Task: estimate the transition-state theory on ωB97M-V//r²SCAN+rVV10 result for the reaction [C6H5N]H* + Hf(NMe2)4 → [C6H5N]Hf(NMe2)3* + HNMe2 (Hf(NMe2)4 = tetrakis(dimethylamido)hafnium) at a full inhibitor layer of aniline (bound by aniline + OH* → C6H6N* + H2O; 4.6 per nm²), less one molecule per cell, on OH-terminated monoclinic HfO2(-111) (2.3 terminal and 2.3 bridging OH nm⁻²) (A = 1.31 nm², P = 10 Pa) (remark: not checked against measurements; from a constrained structure, not a true saddle; the final products' energy is unknown; with estimated vibrations).
Answer: log10 of the net rate per site in s⁻¹ at 150 °C, ignoring competing reactions -46.5, log10 of the net rate per site in s⁻¹ at 250 °C, ignoring competing reactions -39.3 and log10 of the net rate per site in s⁻¹ at 350 °C, ignoring competing reactions -34.4